Simulation summary

- diamond cubic Si [Fd-3m], substitutional magnesium (MgSi), in the q = -2 charge state: r2SCAN meta-GGA (remark: such values missed their lab check; one k-point can split like atoms by about 0.3 eV; the frozen core may make Si's shifts 10 to 20% too large) Si 2p core-electron binding energy shift ΔCEBE referenced to defect-free bulk (initial-state model, mean of 4 atoms at a distance of 2.5 Å from the defect centre) -1.54 eV, Si 2p core-electron binding energy shift ΔCEBE referenced to defect-free bulk (initial-state model, mean of 11 atoms at a distance of 3.9 Å from the defect centre) -0.61 eV